DFT results

| Compound | Space group | Case | Functional | Remark | Surface energy [J/m²] |
|---|---|---|---|---|---|
| Cs2CaClI3 | Immm | (010) face, 12.1 Å film | PBEsol | - | 0.12 |
| La3NPSb | P2_1/m | (010) face, 12.9 Å film | AM05 | doubtful: it includes the strain energy of another functional's geometry | 0.97 |
| Sr2In3Bi2 | C2/m | (100) surface, 16.8 Å film | LDA | doubtful: it includes the strain energy of another functional's geometry | 0.55 |
| VNi5 | C2/m | (110) face, 6.3 Å film | MEAM (force field) | - | 2.18 |
| Pd2AgSb | Fm-3m | (110) surface, 11.4 Å film | r2SCAN | - | 0.85 |
| LaIrAs2 | R-3m | (11-20) face, 4.1 Å film | GAM | doubtful: it includes the strain energy of another functional's geometry | 0.62 |
| MoCS | Cmc2_1 | (010) face, 20.2 Å film | r2SCAN | doubtful: it includes the strain energy of another functional's geometry | 0.87 |
| CoPtNi2Si5 | P3m1 | (11-20) surface, 7.5 Å film | LDA | doubtful: it includes the strain energy of another functional's geometry | 1.80 |